First-principles data

monoclinic ZrNa2KF8 (space group P2/m) / DFT (r2SCAN) / n(K 3p) per atom summed over filled states 6.0 / occupied K 3p band center relative to the valence band maximum -8.94 eV / n(Zr 4d) per atom summed over filled states 1.5 / occupied Zr 4d band center relative to the valence band maximum -2.16 eV / n(F 2p) per atom summed over filled states 5.6 / occupied F 2p band center relative to the valence band maximum -1.02 eV
tetragonal GaMg2AgS4 (space group I-42m) / DFT (r2SCAN) / n(Ag 4d) per atom summed over filled states 9.9 / occupied Ag 4d band center relative to the valence band maximum -2.40 eV / n(Ga 4s) per atom summed over filled states 0.9 / occupied Ga 4s band center relative to the valence band maximum -7.84 eV / n(Ga 4p) per atom summed over filled states 1.7 / n(S 3p) per atom summed over filled states 5.1